compound; space group; case; theory; remark; result
La2AgGa10; C2/m; -; r²SCAN+SOC; -; average DOS within approximately ±0.4 eV of the Fermi level 0.276 states/eV per atom
YSc4N5; I4/m; (100) surface, 14.4 Å film; rev-vdW-DF2; -; electron affinity (EA) 3.48 eV
Cd3O2S; Cc; (010) surface, 17.0 Å film; PBEsol; -; ionization potential 6.01 eV
TiS; P63/mmc; Cu substituting for Ti, 1 in 18; PET-OMAD-S (machine-learned potential); -; substitution energy E_sub 2.85 eV
La3CuO6; P2/m; (110) surface, 9.5 Å film; EV93; -; electron affinity (EA) 3.70 eV
Nb6WRh; I4/mmm; (100) surface, 9.1 Å film; r²SCAN+SOC; -; average DOS within approximately ±0.2 eV of the Fermi level 0.935 states/eV per atom
HfTiO4; Pnc2; Sc substituting for Ti, 1 in 4; r²SCAN; -; substitution energy E_sub 1.72 eV
Co3GaAl3; R-3m; In substituting for Ga, 1 in 4; r²SCAN; -; "average DOS within approximately ±0.4 eV of the Fermi level 0.399 states/eV per atom; spin polarisation in the vicinity of the Fermi level 21.85 %; cell spin magnetic moment 4.355 μ_B; largest local magnetic moment (spin contribution) 0.575 μ_B"
In5Sn2; C2/m; (001) surface, 22.1 Å film; PBEsol; doubtful; average DOS within approximately ±0.2 eV of the Fermi level 0.494 states/eV per atom
Y2C electride; R-3m; neutral O interstitial defect, 36-atom cell, C-rich; r²SCAN; -; defect formation energy -6.24 eV
RuAl2; Fddd; Mn substituting for Ru, 1 in 16; PBEsol; -; calculated E_LUMO − E_HOMO 0.000 eV
Ca3Sb2P; P63; -; BEEF-vdW; -; mean atomic volume 30.6 Å³ per atom
La2CuAl6Si4; R-3m; Ca substituting for La, 1 in 8; r²SCAN; -; average DOS within approximately ±0.4 eV of the Fermi level 0.249 states/eV per atom
Sr2AuAl; R3m; neutral missing Sr atom (site 2 of 2), 52-atom cell; LDA; -; average DOS within approximately ±0.4 eV of the Fermi level 0.757 states/eV per atom
hexagonal WSi2; P6222; Bi substituting for Si, 1 in 18; HSE06; -; calculated E_LUMO − E_HOMO 0.000 eV
W2MoGe3Si3; Fmm2; Ga substituting for Si (next to 1 Ge, 4 Mo, 4 Si and 1 W), 1 in 12; r²SCAN-L; -; average DOS within approximately ±0.4 eV of the Fermi level 0.220 states/eV per atom
BaPdSnSi2; I4mm; Cd substituting for Pd, 1 in 5; r²SCAN; -; average DOS within approximately ±0.4 eV of the Fermi level 0.303 states/eV per atom
Ca6VO8; I4/mmm; -; WC; doubtful: the average over energy may be far from the value at the Fermi level itself, and can even change the other way; average DOS within approximately ±0.4 eV of the Fermi level 0.269 states/eV per atom
Rb6Tl3As2P; C2; -; PBEsol; doubtful: the gap is so narrow that the bands may be inverted; direction-averaged hole mass mh (harmonic mean) 0.535 mₑ
Zn7S6Se; R3m; neutral S vacancy (site 2 of 6), 42-atom cell; r²SCAN+D3(BJ)-ATM; -; "calculated maximum bandgap in the neighbourhood of the Fermi energy 1.781 eV; calculated E_LUMO − E_HOMO 1.781 eV"
ReFeP; -; slab model of the (010) surface, about 8 Å thick, with Cr for the outermost Fe; HSE06; -; calculated Eg 0.00 eV
HfRuPdGa; I-4m2; neutral missing Ga atom, 32-atom cell, from the pure elements; N12; doubtful: it includes the strain energy of another functional's geometry; defect formation energy 3.36 eV
AuGa5Te8; P-42m; Bi substituting for Te (next to 1 Au and 2 Ga), 6.25% Bi; HSE06; -; calculated E_LUMO − E_HOMO 0.000 eV
MgCd4Se5; Cm; -; PBEsol; -; conduction-band effective mass 0.08 mₑ